Task: estimate the r2SCAN result for the (105) surface of anti-ThCr2Si2-type Er2BiO2 (space group I4/mmm).
Answer: workfunction 3.81 eV

Q: What does r2SCAN+rVV10 give for the (010) surface of Y3InTe2 (space group Immm)?
A: The workfunction is 3.57 eV.